Calculations on an In atom (neighbours O at 2.07, 2.10, 2.11, 2.11 and 2.26 Å; nearest metal Ga at 2.91 Å; 2.33 Å from the defect) at an O vacancy (charge +2; the missing O was bonded to 4 In; nearest metals In at 2.3 Å, In at 2.5 Å, In at 2.6 Å, In at 2.9 Å and In at 3.2 Å) in non-crystalline In–Ga–Zn oxide with [In]:[Ga]:[Zn] = 3:2:1 with LAK on r²SCAN geometries (remark: such values missed their lab check, which had only other elements; a learned potential made the glass) yield a C_Q (e²qQ/h) of ¹¹⁵In of 206 MHz and a quadrupolar asymmetry parameter η<sub>Q</sub> of 0.78.
Calculations on a rocksalt-structured MgO/CaO superlattice with (111) interfaces ((m, n) = (2, 2) cation planes, relaxed to stress σ = 0, SG R-3m, pc axes a ≤ b ≤ c, single domain, T = 0 K, const. strain) with DFT-PBEsol (remark: not checked against measurements; r2SCAN+rVV10 misses the rise in permittivity seen in real (Be,Mg)O films) yield a secant permittivity along the layer normal between ±1 MV/cm of 13.7, a P(1 MV/cm) − P(0) normal to the layers of 1.13 μC/cm2 and an energy storage density at 1 MV/cm perpendicular to the layers of 0.56 J/cm³.
With DD-r²SCAN, we obtain for a missing Hf atom (VHf) in ordered Hf<sub>0.5</sub>Zr<sub>0.5</sub>O<sub>2</sub> (Pc) (total magnetization (μB): 1 for q = -3, 0 for q = -4) (remark: one charge is never the lowest (negative U); such values missed their lab check) a spectral width of the emission at T = 0 K (e⁻ capture, initial q = -3) of 0.61 eV.
Calculations on an O atom (bonded to 4 In; 3.11 Å from the defect) at an O vacancy (charge 0; the missing O was bonded to 3 In and 1 Zn; nearest metals Zn at 1.5 Å, In at 2.1 Å, In at 2.1 Å, In at 2.6 Å and In at 3.5 Å) in amorphous In-Ga-Zn oxide (In:Ga:Zn = 2:1:1) with DFT (r2SCAN) (remark: such values missed their lab check; a learned potential made the glass; it may ionize in a larger cell; the sign means little, as η is near 1) yield a ¹⁷O quadrupole coupling constant (C_Q) of -2.31 MHz and a quadrupolar asymmetry parameter η<sub>Q</sub> of 0.93.
Calculations on the reaction Mo((CH3)3CN)2Cl2(g) + SiH4(g) → Mo(s) + 2 CH3C(CH2)CH3(g) + SiCl2(g) + 3 H2(g) + N2(g) with CCSD(T) with measured sublimation enthalpies yield a 298 K reaction enthalpy of 1.42 eV.
With DD-r²SCAN, we obtain for a Mn substitutional on B (MnB) in cubic BAs (F-43m) (energetically preferred configuration in each charge state) (remark: not checked against measurements) a one third of the trace of the isotropic elastic dipole tensor, Tr(P)/3, in the -1 charge state with the Fermi energy at the valence-band edge (positive if the defect expands the lattice) of 16.1 eV.
With BEEF-vdW on rev-vdW-DF2 geometries, we obtain for an ordered monolayer of the thiol C12H26S (R-SH → RS* + ½ H2, R = dodecyl) on bare Pd(111) (3.81 molecules per nm², 1 per cell) (remark: this kind of calculation missed its lab check; r2SCAN+rVV10's magnetism here may be an artefact; such changes were mostly too negative) a work function shift ΔΦ on coating of -1.42 eV.
Calculations on the gas-phase reaction W(CO)5(PH3) → W(CO)4(PH3) + CO with a collision-limit estimate on ωB97M-V//PBE0-D3(BJ) (remark: not checked against measurements) yield a log10(k∞,max/s⁻¹) at 200 °C of -2.1, a log10(k∞,max/s⁻¹) at 300 °C of 1.5 and a log10(k∞,max/s⁻¹) at 400 °C of 4.0.
Calculations on an O atom (bonded to 1 In and 2 Ga; to 1 In, 2 Ga and 1 Zn without the defect; 3.12 Å from the defect) at an O vacancy (charge +2; the missing O was bonded to 1 In, 1 Ga and 2 Zn; nearest metals Zn at 1.9 Å, Ga at 2.2 Å, In at 2.6 Å, Zn at 2.7 Å and Zn at 3.0 Å) in low-density a-InGaZnO<sub>4</sub> model with ρ = 4.75 g·cm⁻³ with DFT (r2SCAN) (remark: not checked against measurements; a learned potential made the glass; includes a lasting rearrangement of the glass; without the cell's charged background, about 0.2 eV higher per unit of positive charge; with the core hole its sign may differ) yield an O 1s binding energy shift in the initial-state approximation, relative to the O mean in the pristine film of -0.12 eV and an O 1s BE shift (initial state only, same atom, defective minus pristine) of -0.42 eV.
With DFT (r2SCAN), we obtain for Ge migration by the vacancy mechanism in HfN (Fm-3m) (on N's site, paired with a vacancy of N) a QTAIM charge of Ge in the ground-state configuration of -1.77 e, a m_Ge, lowest-energy state of 0 μB, a ΔV<sub>rel</sub> (ground state) of 14.6 Å^3 and a d<sub>min</sub>(Ge-Hf) in the lowest-energy configuration of 2.43 Å.
Calculations on an O atom (neighbours Ga at 1.86 Å (which has 4 O), Ga at 1.88 Å (4 O), Zn at 1.90 Å (4 O)) in non-crystalline In–Ga–Zn oxide with [In]:[Ga]:[Zn] = 1:3:6 (defect-free quenched configuration #5, spectral broadening 1 eV, measured ZnO peak used as the energy calibration standard) with r²SCAN with half a core hole (remark: such values missed their lab check; a learned potential made the glass) yield an O K-edge absorption onset at a cross section of 0.25 Mb of 532.77 eV, a center of gravity of the O K-edge absorption from 528 to 548 eV of 539.08 eV, a position of the 1st of 2 absorption peaks at the O K edge of 536.8 eV and a hν at the 2nd of 2 O K-edge absorption maxima of 546.3 eV.
With r²SCAN with semicore states, we obtain for an O atom (bonded to 2 In and 1 Zn at 1.98 to 2.12 Å) in non-crystalline In–Ga–Zn oxide with [In]:[Ga]:[Zn] = 2:1:2 (defect-free quenched configuration #7) (remark: such values missed their lab check; a learned potential made the glass) a ¹⁷O quadrupole coupling constant (C_Q) of 3.42 MHz.